HfGeSeTe₃ in Cmc2₁, orthorhombic | r2SCAN+D3(BJ) | lattice constant a 3.930 angstrom | cell length b 16.79 angstrom | c lattice constant 10.46 angstrom | density ρ 6.862 g/cm^3 | average distance from each atom to its closest neighbor 2.642 angstrom | distance from hafnium to the closest atom in its first coordination shell 2.742 angstrom
Ba₃SrTa₂O₉ in P6₃/m, hexagonal, at 6 GPa | DFT-PBEsol | theoretical E_gap 4.05 eV
YHfPt2 in P4/mmm | SOGGA | avg. Fermi velocity v_F 4.637 10⁵ m/s | Voigt–Reuss–Hill shear modulus 39.91 GPa | Hill-averaged Young's modulus 109.7 GPa | elastic constant C11 188.1 GPa | elastic constant C12 124.2 GPa | elastic constant C13 121.8 GPa
NaHgTe in C2/m, monoclinic | DFT (LDA) | m_e* 0.26 m_e
LuInSe2 in R3m | DFT-r2SCAN | orientationally averaged effective hole mass (harmonic average) 0.239 m_e
Ti3IrCo2 in P-3m1, +3% uniaxial strain along [1-100] | DFT-PBEsol | mean transverse strain ε_trans -1.115 %
Ba₂SrI₆ in P6̄2m, hexagonal, +1.6% uniaxial strain along [11-20] | DFT-HSE06 | lattice constant a 9.153 angstrom | c lattice constant 5.021 angstrom | density ρ 5.064 g/cm^3 | average distance from each atom to its closest neighbor 3.527 angstrom | distance from barium to the closest atom in its first coordination shell 3.492 angstrom | longest center-to-vertex distance in the Ba coordination polyhedron 3.812 angstrom
LaAuSn in P63mc | SevenNet-l3i5 (machine-learned potential) | ΔE_f -0.88 eV/atom
MgVF₆ in I4/mmm, tetragonal | DFT-r2SCAN | net spin moment 0.12 μ_B/atom
V11Mo in Immm, +1.5% uniaxial strain along [010] | DFT-HSE06 | theoretical E_gap 0.00 eV
ZrAu₂Al in P6₃/mmc, hexagonal, -2.4% biaxial strain in the (0001) plane | DFT-r2SCAN | density of states within about 0.2 eV of the Fermi energy 0.525 states/eV per atom | strain energy per atom 15.60 meV/atom | mean in-plane stress σ_∥ (positive = tensile) -5.420 GPa
Y₃Ni₂CuAl₃ in P6̄2m, hexagonal | DFT-PBEsol | ΔE_f -0.56 eV/atom